bare GaN(10-10) surface with no adsorbates, band of the antisymmetric C-H stretch of CH3 bonded to Si (the highest in wavenumber of 3 such; 2 modes per cell) at the reacting site after the step SiMe3(NMe2) → SiMe3* + NMe2*, lateral cell size 1.0 nm²
functional: r²SCAN+rVV10
remark: the product may have lower forms
intensity-weighted average harmonic wavenumber: 3156 cm-1
anharmonic vibrational frequency in the Morse approximation: 3027 cm-1
vibrational wavenumber in the harmonic approximation with hydrogen exchanged for deuterium: 2330 cm-1

Ge at the Mo(110)/Si-terminated 3C-SiC(111) coincidence interface, 1 solute per 0.84 nm², 6:5 surface unit cell match, twist angle 19.5°, SiC strain 2.3% and 0.2%
functional: RPBE
remark: not checked against measurements; an idealized interface, with no sites tried inside the SiC
segregation energy at the preferred site with respect to the substitutional position in bulk Mo (negative = exothermic): -0.41 eV

N on O's site in amorphous In-Zn oxide (In:Zn = 5:1), Fermi level at the conduction band minimum, against ½N2 and ½O2
functional: r2SCAN
remark: a learned potential made the glass; not checked against measurements, and a related check on crystals missed
site-to-site standard deviation of the formation energy in charge state -1: 0.27 eV

monoclinic HfO2 (space group P21/c), S on O's site next to Sr on Hf's site, charge -2, on the O site with 3 Hf at 2.04 to 2.14 Å, atom: Hf with 6 O at 2.03 to 2.23 Å and 1 S at 2.42 Å, 2.4 Å from the defect
functional: PBEsol ΔSCF on r²SCAN geometries
remark: such values missed their lab check, which had only other elements; the frozen core may make Hf's shifts 10 to 20% too large
ΔEB(Hf 4f) relative to the perfect crystal: -0.68 eV

F on O's site in amorphous In-Ga-Zn oxide (In:Ga:Zn = 2:1:3), at an O site originally bonded to Ga at 1.87 Å, Zn at 1.97 Å, Zn at 2.02 Å, Zn at 2.20 Å
functional: HISS
remark: a learned potential made the glass; not checked against measurements; one site in one model
Fermi level, counted upwards from the conduction band minimum, at which the ion takes two electrons and parts into a neutral O vacancy and a distant ion (charge +1): 0.72 eV

non-crystalline In-Zn oxide of metal composition In:Zn = 1:2, O atom (bonded to 1 In and 3 Zn; to 2 In and 2 Zn without the defect; 2.90 Å from the defect) at interstitial H (charge -1; as a hydroxyl; nearest metals Zn at 2.2 Å, Zn at 2.2 Å, Zn at 2.6 Å, In at 2.7 Å and In at 2.9 Å)
functional: HSE06 on r²SCAN geometries
remark: such values missed their lab check; a learned potential made the glass; it may ionize in a larger cell; metals trap two of the electrons, and in HSE06 such forms are almost never as stable as charge +1
¹⁷O quadrupolar coupling constant C_Q: 1.93 MHz

non-crystalline Nb2O5, reaction Nb-O + H2 → Nb-H + H-O of one molecule with one Nb-O bond, at the bond site of the lowest-energy saddle point identified
functional: r²SCAN on r²SCAN+rVV10 geometries
remark: barely checked against measurements; a learned potential made the glass; probably about 0.2 eV too low, to judge by coupled cluster on molecules; the search is unsure in glasses with a metal; reducing the cations instead may be far more favourable; the attacked bond doesn't fully break
energy barrier relative to the most stable pre-reaction complex at the bond: 0.68 eV

a-SiOₓ (x = 1.75, Si40O70 model), one HF molecule, at one cell's bottleneck, in a ring of 7 Si and 5 O atoms, centred 2 Å from the nearest atom of the undisturbed glass, closest contact H to O 1.42 Å
functional: rev-vdW-DF2 on r²SCAN+rVV10 geometries
remark: not checked against measurements; the glass is a bond-switching model
bottleneck energy of the easiest permeation path through the glass, relative to the permeant in vacuum: 0.39 eV
diffusion barrier (highest point on the lowest-barrier path through the glass, relative to the lowest-energy site): 0.85 eV

surface reaction Ru(CO)4(ads) → Ru(CO)3(ads) + CO(ads) on Ru(0001) at an initial CO coverage of 3.9 nm⁻², simulation cell of 1.02 nm² in the surface plane
functional: optB88-vdW//rev-vdW-DF2
remark: the same calculation in rev-vdW-DF2 missed its lab check on clean surfaces' barriers; the barrier may be far too high, as the top wasn't joined to the reactant; no saddle, as the path falls straight to the products
apparent activation energy along the proposed path, relative to the reactant in the gas phase: -3.67 eV

Ni2Al3 (space group P-3m1), Fe migration by the vacancy mechanism, on Ni's site, paired with a vacancy of Ni
functional: PBEsol on r²SCAN geometries
μ(Fe) in the lowest-energy state: 0 μB

CF3C(O)O(a) → CF2C(O)O(a) + F(a) on the Rh(100) facet
functional: r²SCAN+rVV10//rev-vdW-DF2
remark: the same calculation in rev-vdW-DF2 missed its lab check
forward barrier Ea,fwd, referenced to the adsorbed reactant: 1.18 eV

first transition state in the aqueous cleavage of the Ge-Ge bond of Ge(OGeH3)3-GeH3 (a cluster model of germanium under its native oxide) by F⁻, 3 further explicit waters, etchant at 1 mol/L, associative path; at this point: Ge-F forms
functional: ωB97M-V/SMD//B3LYP-D4
Wiberg bond order (WBO) of the germanium–germanium bond to the leaving group: 0.91
IAO net charge q(Ge) of the central atom: 1.30 e
q_IAO(leaving Ge): 0.29 e
Wiberg index of the developing Ge···F bond: 0.15